First-principles data

SCAN+rVV10 gives trigonal barium disilicide in P-3m1 (-0.75% biaxial strain in the (11-20) plane) a density of states within about 0.2 eV of the Fermi level of 0.281 states/eV per atom and a mean Fermi velocity of 5.733 10⁵ m/s.
BLYP predicts that AlIr2Zn in P4/mmm has a density of states within about 0.2 eV of the Fermi level of 0.260 states/eV per atom and a mean Fermi velocity of 8.689 10⁵ m/s.
PBEsol gives CuPt in P4/nmm a density of states within about 0.2 eV of the Fermi level of 0.824 states/eV per atom and a mean Fermi velocity of 4.242 10⁵ m/s.
HSE06 predicts that Cu2HfIr in P4/mmm (on the lattice of HfIrRh2) has a density of states within about 0.2 eV of the Fermi level of 0.579 states/eV per atom and a mean Fermi velocity of 4.226 10⁵ m/s.
r2SCAN predicts that CoAuSn4 in P4/mmm has a density of states within about 0.2 eV of the Fermi level of 0.436 states/eV per atom.
rev-vdW-DF2 gives PtV5 in Cmmm a density of states within about 0.2 eV of the Fermi level of 0.878 states/eV per atom.
BEEF-vdW gives Bi4La3Y in Cmmm a density of states within about 0.2 eV of the Fermi level of 0.127 states/eV per atom.
LDA predicts that Co4Cu3Ge2 in P-3m1 has a density of states within about 0.2 eV of the Fermi level of 0.891 states/eV per atom, a spin polarisation near the Fermi level of -46.27 % and a largest spin moment on one atom of 0.642 μB.
PBEsol gives Ni8Sn in I4/mmm (+3% biaxial strain in the (001) plane) a density of states within about 0.2 eV of the Fermi level of 1.487 states/eV per atom, a spin polarisation near the Fermi level of -52.55 %, a largest spin moment on one atom of 0.399 μB, an energy relative to the unstrained cell of 13.10 meV/atom and a mean in-plane stress, positive in tension of 5.710 GPa.
optB88-vdW gives CoHf2 in P-3m1 (on the lattice of Hf2Ru) a density of states within about 0.2 eV of the Fermi level of 1.499 states/eV per atom.
r2SCAN gives CoSi2Zr2 in C2/m (-0.8% uniaxial strain along [010]) a density of states within about 0.2 eV of the Fermi level of 0.670 states/eV per atom, an energy relative to the unstrained cell of 0.650 meV/atom and a uniaxial stress, positive in tension of -1.573 GPa.
PBEsol predicts that Ca2IrRhN2 in Pmmm has a density of states within about 0.2 eV of the Fermi level of 0.428 states/eV per atom, a shear modulus (Hill average) of 56.52 GPa, a Young's modulus (Hill average) of 144.7 GPa, a Poisson's ratio (Hill average) of 0.280, a longitudinal speed of sound in a polycrystal of 5.109 km/s and a transverse speed of sound in a polycrystal of 2.822 km/s.
HSE06 gives CoCrMnSi in F-43m (remark: doubtful) a density of states within about 0.2 eV of the Fermi level of 0.141 states/eV per atom, a spin polarisation near the Fermi level of 100 % and a largest spin moment on one atom of 3.633 μB.
r2SCAN gives AlCaCuY in F-43m (on the lattice of CaYCuGa) a density of states within about 0.2 eV of the Fermi level of 0.539 states/eV per atom, a mean Fermi velocity of 5.227 10⁵ m/s, a Drude plasma energy (mean over directions) of 4.743 eV and a resistivity times mean free path, ρλ (mean over directions) of 12.82 10⁻¹⁶ Ω m².
PBEsol predicts that TaZnZr in Cmme has a density of states within about 0.2 eV of the Fermi level of 0.893 states/eV per atom, a Drude plasma energy (mean over directions) of 4.687 eV and a resistivity times mean free path, ρλ (mean over directions) of 10.60 10⁻¹⁶ Ω m².
PBEsol gives CMgMnNi2 in P4/mmm (remark: not the ground state) a density of states within about 0.2 eV of the Fermi level of 0.551 states/eV per atom, a spin polarisation near the Fermi level of -18.16 %, a shear modulus (Hill average) of 94.44 GPa, a Young's modulus (Hill average) of 242.3 GPa, an elastic constant C11 of 343.7 GPa and an elastic constant C12 of 110.2 GPa.